Computed values

Within r²SCAN+D3(BJ), B4N3P (P-6m2) (remark: doubtful: the gap is so narrow that the bands may be inverted) is found to have a hole conductivity effective mass (directional harmonic mean) of 0.041 m0. ZrS2 (#225) was studied in WC, where its calculated band gap equals 0.00 eV. Measurements on ZrS2 (P-3m1) find a band gap of 1.82 eV.